Computed values

r2SCAN run on Rh4Fe3 (R-3, No. 148), (14-50) surface finished: work function φ = 4.74 eV
r2SCAN run on Nb4BeSi (P4/mcc), (001) surface finished: surface formation energy = 2.73 J/m²
r2SCAN run on chalcopyrite ZnGeSb2 finished: average volume per atom = 28.5 A^3/atom
r2SCAN run on ZnCuBaF7 (P2_1/m, No. 11) finished: calculated band gap = 1.69 eV
PBEsol+DMFT at 600 K with U = 5.2 eV and a fixed double counting run on Pd3V2 (Immm, No. 71), u: 5.2, double counting: fixed, bands: pbesol, kelvin: 600 finished: magnetic-ion character at the poorer band edge in DMFT, set to 0 if gapless or if a wide band determines the gap = 0.00 %
r2SCAN+rVV10 run on ScAs3Se6 (Pm, No. 6) finished: total magnetic moment per atom = 0.00 μB/atom
r2SCAN run on InNi3Co2 (P-3m1, No. 164) finished: average volume per atom = 12.7 A^3/atom
r2SCAN run on MnCuOSe (Pmmn, No. 59) finished: average volume per atom = 15.0 A^3/atom
r2SCAN run on Ga3Pd4Co (Pbam, No. 55) finished: average volume per atom = 14.2 A^3/atom
r2SCAN+rVV10 run on Sn3Cu2SiN4 (P2_1, No. 4) finished: average volume per atom = 17.9 A^3/atom
r2SCAN+U run on Cr2Cu2GeO6 (C2/m, No. 12) finished: heat of formation = -1.75 eV per atom
r2SCAN run on TaAuO4 (Pmma, No. 51) finished: heat of formation = -1.83 eV per atom
r2SCAN run on NiTh2P2 (P6_3/mmc, No. 194), (10-13) surface, nonmagnetic calculation finished: surface formation energy = 1.46 J/m²
r2SCAN run on RuSrO5 (Cc, No. 9) finished: mass density = 3.93 g/cm^3, ΔE vs. competing phases = 199 meV atom⁻¹, atomisation energy per atom = 4.54 eV per atom
r2SCAN+U+rVV10 run on TiBiSiO5 (P-1, No. 2) finished: total magnetic moment per atom = 0.00 μB/atom
r2SCAN run on Zn2Mg2SiN4 (Cmc2_1, No. 36) finished: mass density = 4.27 g/cm^3, ΔE vs. competing phases = 52 meV atom⁻¹, atomisation energy per atom = 4.11 eV per atom